DFT results

GGA-PBEsol gives In1 Pb1 Rh3 S2 [R-3m, rhombohedral] (r2SCAN-optimized geometry) a ballistic conductance per unit area across the (0001) plane of 0.107 ×10¹⁵ S/m², a ballistic conductance per unit area across the (10-10) plane of 0.192 ×10¹⁵ S/m², a ballistic conductance per unit area across the (11-20) plane of 0.190 ×10¹⁵ S/m² and a ballistic conductance per unit area across the (10-11) plane of 0.187 ×10¹⁵ S/m².
optB88-vdW//rev-vdW-DF2 predicts that the elementary step CHCHC* + * → CHC* + CH* on Ir(111) (remark: the same calculation in rev-vdW-DF2 missed its lab check) has an Ea from the adsorbed reactant of 1.30 eV.
transition-state theory on ωB97M-V//r²SCAN+rVV10 gives the reaction [C5H13O2Si]* + HfCp(NMe2)3 → NMe2* + [C5H13O2Si]Hf(C5H5)(NMe2)2* (HfCp(NMe2)3 = (cyclopentadienyl)tris(dimethylamido)hafnium) at a full inhibitor layer of trimethoxy(propyl)silane (bound by Si(nPr)(OMe)3 + H* → SiC5H13O2* + CH4O; 2.5 per nm²) on amorphous HfO2 surface with an OH density of 6.7 nm⁻² (1.19 nm² slab cell, gas phase at 10 Pa) (remark: not checked against measurements; from a constrained structure, not a true saddle; one patch of a glass that a learned potential made; with estimated vibrations) an Arrhenius activation energy of the reaction from the adsorbed state at 250 °C of 2.74 eV, a log10 of the surface reaction rate constant relative to the adsorbed state, k in s⁻¹, T = 250 °C of -18.3 and a log10 of the reaction probability per impingement at T = 250 °C of -30.6.
HSE06 hybrid DFT predicts that a Si vacancy near the interface of SiO2 on the polar faces of 4H-SiC (0.7 Å into the 4H-SiC from interface 1, the Si face, (0001), of 4H-SiC against SiO2, at a site bonded to 3 C + 1 O) (remark: one site in one model; the defect moves or rebonds away from this site; includes a wider rearrangement of the stack; this method missed its lab check; includes rebonding) has a vertical (+2 → +1) level relative to the valence band maximum of 4H-SiC of 1.93 eV, an E(q = +1, geometry of q = +2) − E(q = +1, relaxed geometry) of 0.76 eV, a vertical (+1 → +2) level relative to the valence band maximum of 4H-SiC of -0.04 eV, an E(q = +2, geometry of q = +1) − E(q = +2, relaxed geometry) of 1.22 eV and a configuration-coordinate difference ΔQ between the +2 and +1 charge states of 12.2 amu^½ Å.
r²SCAN+rVV10 gives phenol adsorbed on bare Mo(110) (adsorbed without dissociation, 0.89/nm²) a deformation energy of the substrate of 0.25 eV, an adsorbate preparation energy of 1.63 eV, an interaction energy of the deformed adsorbate and surface of -4.88 eV and a non-local dispersion part of the adsorption energy of -0.73 eV.
rev-vdW-DF2 on r²SCAN+rVV10 geometries predicts that one HCl molecule in non-crystalline Si4O5N2 (deepest energy well in a single cell, centered 2.81 Å from the closest atom of the undisturbed matrix, with a closest contact of 1.69 Å between H and O) (remark: not checked against measurements; a learned potential made the glass; for the intact gas, which may also react with the glass) has an energy of solution from the gas phase (negative if energetically favourable) of -0.13 eV.
r²SCAN+rVV10 predicts that V_O near the a-HfO2/1L-MoS2 interface (depth 4.2 Å in a-HfO2 from interface 1, 3-fold Hf-coordinated site, EF = EV(1L-MoS2), O2 molecule as reference) (remark: one site in one model; a lower structure may be missing; not checked against measurements) has a defect formation energy E_f for q = +2 of 1.70 eV.
optB88-vdW//rev-vdW-DF2 gives atomic H adsorbed on Ru(0001) precovered with 6.9 CH3 per nm² (1.02 nm² cell) (remark: the same calculation in rev-vdW-DF2 missed its lab check on clean surfaces) an E_form (ref. H2(g)) of -0.31 eV and a weakening of adsorption relative to the clean surface (positive if weaker) of 0.24 eV.
HSE06//r²SCAN+rVV10 predicts that the reaction OH(surface) + 1/2 F2(g) → F(surface) + 1/2 O2(g) + 1/2 H2(g) on OH-covered anatase TiO2(001) with 4.7 nm⁻² on-top OH, after one-for-one F-for-OH exchange of 4.7 OH nm⁻² (in-plane supercell area: 1.28 nm2) (remark: not checked against measurements) has a mean reaction energy between zero coverage and this coverage of -0.65 eV.
CCSD(T)//ωB97X-D3(BJ) gives the gas-phase DEA reaction RhBr(CO) + e⁻ → Rh(CO)⁻ + Br (remark: not checked against measurements) a reaction threshold energy from thermochemistry at 0 K of 1.30 eV.
r²SCAN (VASP) gives Sn solute atom at an P lattice site, coherent TB on (111), in gallium phosphide [F-43m, cubic] (ortho-twin, in the -1 charge state) (remark: not checked against measurements; uncertain by about 0.005 eV from the potential step across the fault) a dopant segregation energy at the site closest to the fault plane, taken from the side of the polar fault with the lower dopant energy, negative values meaning segregation is favored of -0.030 eV.
HSE06 hybrid DFT gives an O vacancy near the interface of amorphous Al2O3 on amorphous InGaZn4O7 (2.1 Å into the amorphous Al2O3 from interface 2, at a site bonded to 3 Al) (remark: one site in one model) a spin-only total magnetic moment of the supercell, charge state +2 of 0.00 μB and a smallest Al-Al interatomic distance across the vacant site (charge state +2) of 3.28 Å.
ωB97M-V/SMD//B3LYP-D4 with no outer waters gives aqueous [Ru(H2NSO3)(H2O)5]²⁺ (octahedral, doublet, ligand bound by 1 amide N; ligand, in any protonation state: sulfamate) an ε_HOMO of -10.730 eV, an ε_LUMO (orbital may be diffuse) of -1.751 eV, a gas-to-solution transfer energy (continuum solvent model) of -1134.9 kJ/mol and an electric dipole moment with respect to the center of mass of 26.52 D.
HSE06 hybrid DFT predicts that the complex formed by a B dopant on a Si site and a N dopant on an O site in α-quartz silica [P3_221, trigonal] (charge +1, spin 1/2, about C1 symmetry, nucleus: O with 1 B at 1.32 Å and 1 Si at 1.65 Å, 2.4 Å from the atom with the most spin) has a p-orbital spin population in the atom's PAW sphere of 0.008 electrons.
r2SCAN meta-GGA gives As on Si's site next to a vacancy of C in 4H-SiC [P63mc] (on the hexagonal site of C and the hexagonal site of Si, net spin 1 μB at charge +2 and 0 μB at charge +1) (remark: this method missed its lab check) a (+2/+1) defect level above the top of the valence band of 0.53 eV and a (+2/+1) defect level below the bottom of the conduction band of 2.07 eV.
GGA-PBEsol gives Co-vacancy-assisted migration of Co-site Ta in alpha-cobalt (path: the lowest for long-range travel) a diffusion energy barrier of 1.21 eV.
ωB97M-V//PBE0-D3(BJ) gives the gas-phase reaction HfH4 + NH3 → HfH3(NH2) + H2 (remark: not checked against measurements; the reactants first form a complex; the barrier from the reactants' complex may be much higher) a single-step enthalpy barrier at 298 K from separated reactants of -18.1 kJ/mol, a one-step free-energy barrier at T = 298 K and p = 1 bar, measured from the isolated reactants of 18 kJ/mol, a one-step free-energy barrier at T = 500 K and p = 1 bar, measured from the isolated reactants of 42 kJ/mol and a one-step free-energy barrier at T = 700 K and p = 1 bar, measured from the isolated reactants of 65 kJ/mol.
rev-vdW-DF2 predicts that CN(ads) on CoSi2(110), mixed Co–Si termination (periodic surface cell of 1.21 square nanometres) (remark: not checked against measurements) has an adlayer formation energy per adsorbate at 10.7 nm⁻², from CH4(g), NH3(g) and H2(g) of 2.88 eV, an adlayer formation energy per adsorbate at 11.5 nm⁻², from CH4(g), NH3(g) and H2(g) of 3.02 eV and an adlayer formation energy per adsorbate at 13.2 nm⁻², from CH4(g), NH3(g) and H2(g) of 3.25 eV.
ωB97M-V//ωB97X-D3(BJ) gives gaseous MoO(acac) (name: (acetylacetonato)oxomolybdenum) (remark: a ground state's spin is unsure) a spin degeneracy of the electronic ground state of 2.
transition-state theory with Eckart tunneling on PW6B95-D3(BJ)//ωB97X-D3(BJ) gives the silyl-transfer reaction MoOCl3 + SiH4 → MoO(SiH3)Cl2 + HCl in the gas phase (remark: not checked against measurements) a log10 rate constant (cm3 molecule-1 s-1, 100 °C, high-P limit) of -28.5, a log10 rate constant (cm3 molecule-1 s-1, 200 °C, high-P limit) of -25.3, a log10 rate constant (cm3 molecule-1 s-1, 300 °C, high-P limit) of -23.1 and a log10 rate constant (cm3 molecule-1 s-1, 400 °C, high-P limit) of -21.5.
HSE06 hybrid DFT predicts that an As dopant on an O site in monoclinic gallium oxide (O site with 3 Ga ligands, mean bond length 1.91 Å, net spin moment 1 μB when the charge is +2 and 0 μB when it is +1, metastable geometry at charge +1) (remark: one charge is never the lowest (negative U); such barriers missed their lab check, and real ones can be far lower) has a ΔEb for electron capture, q = +2 (classical, from potential energy curves along the configuration coordinate) of 0.19 eV and a Marcus-theory energy barrier to electron capture, initial charge +2 of 0.19 eV.
HSE06 + Boltzmann transport with a constant mean free path predicts that As12 La1 Os4 [Im-3, cubic] (r2SCAN-optimized geometry) (remark: not checked against measurements) has an orbital MR (B ⊥ I, Bλ = 100 T nm, three-axis average) of 1.6 %, an orbital MR (B ⊥ I, Bλ = 1000 T nm, three-axis average) of 33 %, an orbital Δρ∥/ρ0 averaged over three axes at Bℓ = 100 T·nm of 0.70 % and an orbital Δρ∥/ρ0 averaged over three axes at Bℓ = 1000 T·nm of 12 %.
CCSD(T) with measured sublimation enthalpies and rev-vdW-DF2's formation energy of the solid predicts that the reaction 3 Mo(CO)6(g) + 2 SiHCl3(g) → Mo3Si(s) + SiCl4(g) + 18 CO(g) + 2 HCl(g) has a reaction enthalpy at 298 K of 7.84 eV.
r2SCAN meta-GGA predicts that an O atom (bonded to 1 In, 1 Ga and 2 Zn; 3.20 Å from the defect) at an O vacancy (charge +2; the missing O was bonded to 1 In and 3 Zn; nearest metals Zn at 2.0 Å, Zn at 2.3 Å, In at 2.4 Å, Zn at 2.6 Å and Zn at 3.3 Å) in a-InGaZnO (In:Ga:Zn = 1:1:4) (remark: not checked against measurements; a learned potential made the glass; without the cell's charged background, about 0.2 eV higher per unit of positive charge; with the core hole its sign may differ) has an initial-state O 1s core-level binding energy shift relative to the O average in the defect-free film of 0.19 eV and a defect-induced initial-state shift in the O 1s binding energy of the same atom of 0.36 eV.